Computed values

Cl/Si(001)-(2×1) with rebonded SB-type steps, reaction SiH4(g) + Cl* → H* + SiH3Cl(g) (exchange with a surface group; the two bonds swap partners) at a surface Si atom that is rebonded to a step, 4.73 nm² supercell; rev-vdW-DF2//r2SCAN+rVV10 (remark: not checked against measurements); E_ads of the unreacted molecule (negative = bound) -0.24 eV; reaction energy from separated reactants to separated products 0.02 eV; energy of reaction from isolated reactants to adsorbed products, before any product desorbs -0.02 eV; desorption energy of the gas-phase product 0.04 eV